Simulation summary

| formula | symmetry | case | method | remark | result |
|---|---|---|---|---|---|
| Ag impurity at the bcc-Mo Σ11(332)[1$\bar{1}$0] STGB | - | one solute atom per 0.93 nm² | r2SCAN | only its sign was checked against measurements | Rice-Wang change in cleavage work per impurity atom (negative when embrittling), impurity at its minimum-energy site on either cleaved surface -1.27 eV; solute-induced change in work of separation, with the solute at its most stable site on either fracture surface -0.22 J/m2 |
| YAG (Y$_{3}$Al$_{5}$O$_{12}$) | Ia$\bar{3}$d | Si$_{O}$ center | DD-RSH-CAM | a further charge may be stable | highest thermodynamically stable charge state 6 e; q$_{min}$ (lowest stable charge state) -2 e |
| amorphous InGaZnO4 of low density (4.75 g/cm³) | - | O atom (bonded to 2 In and 1 Zn; 3.41 Å from the defect) at interstitial H (charge -1; as H on metal; nearest metals In at 1.8 Å, Ga at 2.7 Å, Zn at 2.8 Å, Ga at 3.1 Å and In at 3.3 Å) | r2SCAN | not checked against measurements; a learned potential made the glass; usually not the lowest form at this charge; without the cell's charged background, about 0.2 eV higher per unit of positive charge; with the core hole its sign may differ | initial-state ΔBE(O 1s) vs. the O mean in the defect-free film 0.26 eV; O 1s binding energy shift in the initial-state approximation, relative to the same atom without the defect -0.01 eV |
| Langmuir–Hinshelwood step Ti(CH$_{3}$CH(CH$_{2}$)CH$_{3}$)F$_{3}$(ad) + H(ad) → TiF$_{3}$(ad) + CH$_{3}$CH(CH$_{3}$)CH$_{3}$(ad) on Al$_{3}$Ti(110) with Al termination | - | - | harmonic transition-state theory on rev-vdW-DF2 | this method missed its lab check on barriers | log10 of the forward reaction rate per site in s⁻¹ at unit coverages and 200 °C 5.3; log10 of the forward reaction rate per site in s⁻¹ at unit coverages and 300 °C 6.7; log10 of the forward reaction rate per site in s⁻¹ at unit coverages and 400 °C 7.8; base-10 logarithm of the per-site reverse rate constant in s⁻¹ at 300 °C and unit coverages 6.0 |
| isolated slab with 6 metal-atom layers built from bulk P21/c Hf$_{0.5}$Zr$_{0.5}$O$_{2}$ in the (100) orientation | - | Hf and Zr in alternate planes, with 1 × (O replaced by NH) on each face per 27 Å² cell | r2SCAN+rVV10 | not checked against measurements; sensitive to the arrangement of H | unsigned vacuum potential jump ΔV$_{vac}$ between opposite faces 0.02 eV; ionisation energy minus that of the adsorbate-free film (taken from the bulk valence band edge, mean of both sides) -1.48 eV |
| the reaction Mo(NH2)Br* → MoBr* + NH2* on Mo/N-terminated β-Mo2N(001) | - | - | harmonic transition-state theory on rev-vdW-DF2 | this method missed its lab check on barriers; the program warned about an electronic state | decadic logarithm of the forward rate coefficient in s⁻¹ at 200 °C 0.9; decadic logarithm of the forward rate coefficient in s⁻¹ at 300 °C 3.1; decadic logarithm of the forward rate coefficient in s⁻¹ at 400 °C 4.6; base-10 logarithm of the per-site reverse rate constant in s⁻¹ at 300 °C and unit coverages 8.8 |
| NH$_{2}$/NH-terminated amorphous Si$_{3}$N$_{4}$ (4.3 NH$_{2}$/nm², 4.3 NH/nm²) | - | reaction C3H7Cl2Si* + H2 → C3H8Cl2Si + H* at a full inhibitor layer of trichloro(propyl)silane (bound by Si(nPr)Cl3 + H* → SiC3H7Cl2* + HCl; 2.6 per nm²), 1.16 nm² cell | optB88-vdW//r2SCAN+rVV10 | r2SCAN+rVV10 missed its lab check on layers' densities and losses; its edge-sharing tetrahedra may be unusually reactive; one patch of a glass that a learned potential made; the slab has a lower form | reaction energy to the adsorbed products, relative to the separated reactants 0.56 eV; ΔE$_{rxn}$ (separated reactants → separated products) 1.37 eV; gaseous product desorption energy 0.82 eV |
| GaAl7N8 | Cm | Si on N's site, an ordered alloy, on the 2a site with 3 Al + 1 Ga neighbours at a mean 1.91 Å | r2SCAN | this charge state isn't settled; may be far off, from a poor partition | Bader charge of the Si atom in charge state +5 1.73 e; Bader charge of the Si atom in charge state +2 -0.93 e; Bader charge of the Si atom in charge state +1 -1.40 e; Bader charge of the Si atom in charge state -1 -2.09 e |
| Ru(acac)2(CO)2 adsorbed on Al-terminated RuAl(100) | - | acac: acetylacetonate | rev-vdW-DF2 | - | zero-point energy change on adsorption (ΔZPE) -0.06 eV; net adsorbate charge (Bader partitioning of the electron density) -3.47 e; adsorption-induced work function change at a coverage of one adsorbate per 1.61 nm² 0.40 eV; highest-frequency harmonic mode of the adsorbate 3080 1/cm |
| amorphous In-Ga-Zn-O (In:Ga:Zn = 2:3:1) | - | Ga atom (bonded to 4 O; 3.02 Å from the defect) at an O vacancy (charge +2; the missing O was bonded to 1 In, 2 Ga and 1 Zn; nearest metals Ga at 1.9 Å, Ga at 2.2 Å, Zn at 2.3 Å, In at 2.7 Å and Ga at 3.0 Å) | r2SCAN | such values missed their lab check; a learned potential made the glass; the sign means little, as η is near 1 | ⁷¹Ga quadrupole coupling constant (C_Q) 15.1 MHz; EFG tensor asymmetry 0.94 |
| conversion of adsorbed C$_{2}$H$_{2}$ and adsorbed oxygen into adsorbed CHC and adsorbed OH on Rh(111) | - | - | optB88-vdW//rev-vdW-DF2 | the same calculation in rev-vdW-DF2 missed its lab check | activation barrier from reactants adsorbed at infinite separation 1.84 eV |
| amorphous oxide of In and Zn in the atomic ratio 5:1 | - | In atom (bonded to 4 O; 2.86 Å from the defect) at interstitial H (charge -1; as H on metal; nearest metals Zn at 1.6 Å, In at 1.9 Å, In at 2.9 Å, Zn at 3.1 Å and In at 3.5 Å) | LAK on r2SCAN geometries | such values missed their lab check, which had only other elements; a learned potential made the glass; usually not the lowest form at this charge; the sign means little, as η is near 1 | QCC C_Q for In-115 -165 MHz |
| Si-doped wurtzite AlN with Si on 12.5% of cation sites and charge-compensating vacancies on 4.17% of cation sites | - | stress-free, one quasi-random Al40Si6N48 cell | r2SCAN | the same calculation in r2SCAN+rVV10 missed its lab check | ε$_{∞}$ perpendicular to c 4.18; electronic contribution-only relative permittivity ε$_{∞}$,33, 3 ∥ c 4.37 |
| vacuum-separated HfO$_{2}$ (112) slab containing 8 cation planes and constructed from the tetragonal structure (space group P42/nmc) | - | indexed on a 3.6 × 3.6 × 5.2 Å cell, with 3 × (O replaced by NH) on each face per 36 Å² cell | r2SCAN+rVV10 | not checked against measurements | distance between cation planes 1 and 2, counting inward from the surface (average of top and bottom faces) 1.543 Å; distance between cation planes 2 and 3, counting inward from the surface (average of top and bottom faces) 1.893 Å; distance between cation planes 3 and 4, counting inward from the surface (average of top and bottom faces) 1.826 Å; distance between cation planes 4 and 5, counting inward from the surface (average of top and bottom faces) 1.778 Å |
| the gas-phase dissociative ionization e⁻ + NbCl4 → NbCl3⁺ + Cl + 2 e⁻ | - | - | r2SCAN-D4//ωB97X-D3(BJ) | not checked against measurements | thermodynamic threshold energy at 0 K 12.11 eV |
| reactant complex of the gas-phase protolysis MoO2Cl2 + CH3CH(CH3)OH → MoO2(CH3CH(CH3)O)Cl + HCl | - | singlet | r2SCAN-D4//ωB97X-D3(BJ) | not checked against measurements | relative enthalpy ΔH at 298 K (isolated reactants taken as zero) -48.3 kJ/mol |
| hexagonal GaN | - | Mg$_{Ga}$-H$_{i}$ pair, in its lowest form at each charge | HSE06 | not checked against measurements | ΔE$_{f}$ (q = 0) at a hydrostatic volume change ΔV/V$_{0}$ = -1.5% 107 meV; ΔE$_{f}$ (q = 0) at a hydrostatic volume change ΔV/V$_{0}$ = +1.5% -108 meV; formation enthalpy change of the defect in charge state 0 with -2% equibiaxial strain in the (001) plane 187 meV; formation enthalpy change of the defect in charge state 0 with +2% equibiaxial strain in the (001) plane -218 meV; strain-induced shift in formation energy for the lowest-energy defect orientation, uniaxial stress along [100], -1% strain, q = 0 18 meV; strain-induced shift in formation energy for the lowest-energy defect orientation, uniaxial stress along [100], +1% strain, q = 0 -65 meV |
| gas-phase reaction cyclo[CH(CH2CH3)CH2CH2CH2CH2CH2] → cyclo[CH2CH2CH2CH2CH2CH] + C2H5 | - | - | r2SCAN-D4//PBE0-D3(BJ) | - | heat of reaction, ΔH, at 298 K 321.6 kJ/mol |
| hydroxylated α-cristobalite SiO$_{2}$(101) with 4.9 single silanols per nm² | - | reaction O-MoCl3(OH)* + H2O → O-MoCl2(OH)2* + HCl (co-reactant's ligand exchange; following O-H* + MoCl5 → O-MoCl4* + HCl and then O-MoCl4* + H2O → O-MoCl3(OH)* + HCl; the grafted Mo is bonded to one O of the surface), 1.63 nm² cell | RPBE//r2SCAN+rVV10 | r2SCAN+rVV10 missed its lab check on barriers | activation energy from the adsorbed state 0.76 eV; saddle-point energy relative to the separated reactants 0.28 eV; backward barrier from the adsorbed products 0.31 eV; maximum uphill energy along the full pathway through desorption, from any state to any later one 0.76 eV |
| scission of the Si–N bond in a corner Si(NH$_{2}$)-NH moiety of the Si$_{4}$(NH)$_{6}$ cage, a molecular model of silicon nitride with H substituents at the remaining corners, by HF in an aqueous medium | - | 3 further explicit waters, etchant at 1 mol/L, direct path with no adduct | r2SCAN-D4/SMD//B3LYP-D4 | this method missed its lab check; ωB97M-V's Si-N barriers are far below those from measured etch rates | effective activation Gibbs energy at 25 °C (maximum rise above the lowest preceding minimum, reactants included) 9.3 kJ/mol; per-bond log10 TST rate (rate in s⁻¹) for 1 M etchant at T = 25 °C 11.2 |
| gaseous HfCl2⁺ | - | doublet, cation of: hafnium dichloride | ωB97X-D3(BJ) | - | harmonic wavenumber of normal mode 1 of 3 in order of increasing frequency 100 1/cm; harmonic wavenumber of normal mode 2 of 3 in order of increasing frequency 453 1/cm; harmonic wavenumber of normal mode 3 of 3 in order of increasing frequency 455 1/cm |
| gas-phase dissociative electron attachment e⁻ + GeMe2I → GeMeI⁻ + CH3 | - | - | B2GP-PLYP-D3(BJ)//ωB97X-D3(BJ) | not checked against measurements | thermodynamic threshold energy at 0 K 0.49 eV |
| free pair of neutral vanadium and antimony atoms | - | lowest electronic state found, head-on collision, by centre-of-mass energy | scalar-relativistic r2SCAN | not checked against measurements; r2SCAN's free V atom has a configuration that isn't the lowest in CCSD(T) | minimum approach distance at an energy of 1 eV 1.946 Å; minimum approach distance at an energy of 3 eV 1.850 Å; minimum approach distance at an energy of 10 eV 1.649 Å; minimum approach distance at an energy of 30 eV 1.409 Å; minimum approach distance at an energy of 100 eV 1.126 Å |
| gas-phase dissociation Cu(NEtMe)⁻ → Cu + NEtMe⁻ | - | - | ωB97M-V//ωB97X-D3(BJ) | not checked against measurements | dissociation energy at 0 K 2.11 eV |
| hexagonal aluminum nitride AlN | P6$_{3}$mc | Sn_N at the inversion domain boundary with the IDB* structure on the (10$\bar{1}$0) plane, charge -1 | r2SCAN | not checked against measurements | E$_{seg}$ at the site nearest the fault plane, negative for binding 0.082 eV; segregation energy at the lowest-energy site near the fault (negative = bound) -0.018 eV |
| gas-phase dissociative ionization e⁻ + MoOCl(OtBu) → MoOCl⁺ + OtBu + 2 e⁻ | - | - | r2SCAN-D4//ωB97X-D3(BJ) | not checked against measurements | thermodynamic threshold energy at 0 K 12.55 eV |
| the aqueous cleavage of the Si-H bond of Si(SiH3)3-H (a cluster model of silicon) by water (helped by HF) | - | 3 further explicit waters, etchant at 1 mol/L, associative path | PBE0-D3(BJ)/SMD//B3LYP-D4 | this method missed its lab check; the change with temperature is unreliable | per-bond log10 TST rate (rate in s⁻¹) for 1 M etchant at T = 80 °C -7.9 |
| α-Al2O3 | R-3c | interstitial Cu, in its lowest form at each charge | HSE06 | not checked against measurements | change in defect formation energy at -1.5% volumetric strain under hydrostatic deformation, charge state +1, Fermi level at the VBM 265 meV; change in defect formation energy at +1.5% volumetric strain under hydrostatic deformation, charge state +1, Fermi level at the VBM -255 meV; formation energy at -2% (001) biaxial strain relative to the unstrained crystal, charge state +1, Fermi level at the valence band maximum 407 meV; formation energy at +2% (001) biaxial strain relative to the unstrained crystal, charge state +1, Fermi level at the valence band maximum -167 meV; formation energy at -1% strain under [100] uniaxial stress relative to the unstrained crystal, charge state +1, energetically most favourable orientation, Fermi level at the valence band maximum 71 meV; formation energy at +1% strain under [100] uniaxial stress relative to the unstrained crystal, charge state +1, energetically most favourable orientation, Fermi level at the valence band maximum -30 meV |
| intermediate of the gas-phase reaction Hf(CH3O)3Cp + Si(NH2)4 → Hf(CH3O)3(NH2) + Si(NH2)3(cyclo[CHCHCHCHCH]) | - | singlet, with both the old and the new bonds; second reactant: a molecular model of an amino group; surface modeled: silicon nitride | ωB97M-V//ωB97X-D3(BJ) | not checked against measurements | relative enthalpy ΔH at 298 K (isolated reactants taken as zero) 62.6 kJ/mol |
| gas-phase dissociative ionization e⁻ + InMeF → InF + CH3⁺ + 2 e⁻ | - | - | PBE0-D3(BJ)//ωB97X-D3(BJ) | not checked against measurements | thermodynamic threshold energy at 0 K 10.53 eV |
| the reaction SiCH3* → CH3* + Si* on Si-terminated tetragonal WSi2(112) | - | - | optB88-vdW//rev-vdW-DF2 | the same calculation in rev-vdW-DF2 missed its lab check | E$_{TS}$ − E$_{IS}$, with the adsorbed reactant as initial state 1.18 eV |
| Sc/Ta co-substituted Pca2₁ ZrO$_{2}$ (Sc on 6.25% of cation sites, Ta on 6.25% of cation sites) | - | stress-free, one quasi-random Zr28Sc2Ta2O64 cell | r2SCAN+rVV10 | - | average Born effective charge of Sc 4.06 e; average Born effective charge of Zr 5.38 e; average Born effective charge of Ta 6.28 e; average Born effective charge of O -2.68 e |